Calculated properties

Within WC, the corundum-type indium sesquioxide (0001) surface (R-3c, rhombohedral) (4.9 Å film) is found to have a surface energy per unit area of 1.31 J m⁻².